{"formula": "non-crystalline In-Ga oxide of metal composition In:Ga = 1:5", "case": "O atom (bonded to 1 In and 2 Ga; 3.85 Å from the defect) at interstitial H (charge +1; as a hydroxyl; nearest metals Ga at 2.3 Å, Ga at 2.5 Å, In at 2.5 Å, Ga at 2.6 Å and Ga at 3.0 Å)", "xc": "LAK on r2SCAN geometries", "remark": "such values missed their lab check; a learned potential made the glass", "¹⁷O NMR quadrupolar coupling parameter C_Q [MHz]": 4.46}